DFT results

In experiments on Ca3N2 (α, anti-bixbyite, Ia-3), the band gap is 1.55 eV.
Q: What does G0W0 from r²SCAN give for Ca3N2 (R-3c) (gap: G0W0, wavelength: 589, thickness: 500)?
A: The computed G0W0 band gap to which the spectrum is shifted is 1.86 eV.